When Ba₃Sc₂Cu₂O₅S₂ [I4/mmm] (under uniaxial strain of -1.5% in the [001] direction) is calculated with DFT-PBEsol (remark: without LO-TO splitting), the highest phonon wavenumber at q = 0 (without LO–TO splitting) is 719 cm-1.